Simulation summary

| compound | space group | case | theory | remark | calculated electronic band gap [eV] |
|---|---|---|---|---|---|
| ordered InAs0.2Sb0.8(100) surface | I-4 | 10.2 Å thick film | WC | doubtful: the cells may differ in a second way, such as a distortion that only some of them made, so their differences needn't come from the stated change | 0.80 |